DFT results

HfSnS2Se2 (Imm2) by MS0 => hole mass (harmonic mean over directions) 0.320 m_e
Ga3AlPSb3 (Amm2) by TASK => hole mass (harmonic mean over directions) 0.120 m_e
Mg2AlIn3Se8 (R-3m) by HSE06 => hole mass (harmonic mean over directions) 0.584 m_e, energy of mixing from MgAl2Se4 and MgIn2Se4 in the Fd-3m structure 10.59 meV/atom
PbCd2SeS2 (Cm) by r2SCAN => hole mass (harmonic mean over directions) 1.231 m_e, highest zone-centre vibration of the computed cell 286.1 cm⁻¹
MgLi2SnS4 (I-42m) by PBEsol (remark: doubtful) => hole mass (harmonic mean over directions) 0.706 m_e
YSc2InN4 (R3m) by PBEsol (remark: doubtful) => hole mass (harmonic mean over directions) 0.402 m_e
CdPbTeO6 (P312) by r2SCAN (remark: doubtful) => hole mass (harmonic mean over directions) 1.425 m_e
Au2HgCl3I (P1) by PBEsol (remark: doubtful: it relaxed to a cell whose proportions differ from the given one's by over 8%) => hole mass (harmonic mean over directions) 2.104 m_e, shear modulus (Hill average) 2.91 GPa, Young's modulus (Hill average) 7.51 GPa, Poisson's ratio (Hill average) 0.292, longitudinal speed of sound in a polycrystal 1.217 km/s
KCaAs (P4/nmm) by mBEEF (remark: doubtful) => hole mass (harmonic mean over directions) 3.018 m_e
KZnSO4F (C2/c) by r2SCAN (remark: doubtful) => hole mass (harmonic mean over directions) 3.335 m_e
Cu3AgBr4 (P-43m) by GFN1-xTB (tight binding) => hole mass (harmonic mean over directions) 2.324 m_e, shear modulus (Hill average) 9.04 GPa, Young's modulus (Hill average) 25.51 GPa, highest zone-centre vibration of the computed cell 179.8 cm⁻¹, energy of mixing from CuBr and AgBr in the F-43m structure -8.311 meV/atom, Poisson's ratio (Hill average) 0.411
Rb2CaCdF6 (Fm-3m) by PBEsol (remark: doubtful) => hole mass (harmonic mean over directions) 1.536 m_e
CsK2I3 (P-3m1) by WC => hole mass (harmonic mean over directions) 1.108 m_e
Cs3TaO2S2 (Imm2) by PBEsol+U (remark: doubtful) => hole mass (harmonic mean over directions) 2.761 m_e
CsRbLi4AsP (Pmm2) by r2SCAN (remark: doubtful) => hole mass (harmonic mean over directions) 0.506 m_e
Cs2TeSOF4 (Cm) by r2SCAN (remark: doubtful) => hole mass (harmonic mean over directions) 4.628 m_e